Calculated properties

## TiGeSi (Fdd2), (110) surface, 10.6 Å film
DFT (r2SCAN) results
surface energy per unit area: 1.67 J/m^2

## ZrTiSi4 (Pmmn), (010) surface, 7.2 Å film
PET-OMat-S (machine-learned potential) results
surface energy per unit area: 1.56 J/m^2

## arsenopyrite (iron arsenic sulfide), (001)-oriented surface, 7.9 Å thick
DFT-PBEsol results
remark: doubtful
surface energy per unit area: 1.34 J/m^2

## (001) PtSn4-type IrSn<sub>4</sub> surface, 9.5 Å thick
PET-OMat-S (machine-learned potential) results
surface energy per unit area: 0.75 J/m^2

## Ti3CN2 (Immm), (001) surface, 4.5 Å film
PET-MAD-S 1.6 (machine-learned potential) results
surface energy per unit area: 3.27 J/m^2

## (11-20) hexagonal HfAuGa surface (#187), 6.7 Å thick
MACE-MPA-0 (machine-learned potential) results
surface energy per unit area: 1.52 J/m^2

## FeVSi2 (P21), (100) surface, 13.7 Å film
DFT-PBEsol results
remark: doubtful
surface energy per unit area: 2.63 J/m^2

## Zr2IrAuSn2 (R3m), (11-20) surface, 4.5 Å film
DFT (r2SCAN) results
remark: doubtful: it includes the strain energy of another functional's geometry
surface energy per unit area: 1.63 J/m^2

## (100) tetragonal Co<sub>2</sub>NiSi<sub>6</sub> surface (#139), 7.6 Å thick
DFT (LDA) results
remark: doubtful: it includes the strain energy of another functional's geometry
surface energy per unit area: 2.03 J/m^2

## (001) orthorhombic WMo<sub>2</sub>Si<sub>6</sub> surface (#21), 19.7 Å thick
SCAN results
remark: doubtful: it includes the strain energy of another functional's geometry
surface energy per unit area: 2.19 J/m^2

## (11-20) trigonal In<sub>2</sub>PAs surface (#156), 8.6 Å thick
PET-OMat-S (machine-learned potential) results
surface energy per unit area: 0.44 J/m^2

## (0001) alpha-quartz silica surface, 7.3 Å thick
DFT-PBEsol results
remark: doubtful: it includes the strain energy of another functional's geometry
surface energy per unit area: 2.35 J/m^2
experiment: SiO2 (quartz, P3121): mean surface energy 0.78 J/m² (powder)

## (100) tetragonal CoPdNi surface (#107), 3.9 Å thick
DFT-PBE results
surface energy per unit area: 1.94 J/m^2

## (001) cubic palladium diselenide surface (#205), 6.3 Å thick
DFT (r2SCAN) results
surface energy per unit area: 0.23 J/m^2

## (001) tetragonal lithium aluminate surface (#92), 7.8 Å thick
PET-OMAD-S (machine-learned potential) results
surface energy per unit area: 1.69 J/m^2

## SiGe2N4 (P21/m), (010) surface, 7.6 Å film
DFT (r2SCAN) results
surface energy per unit area: 2.49 J/m^2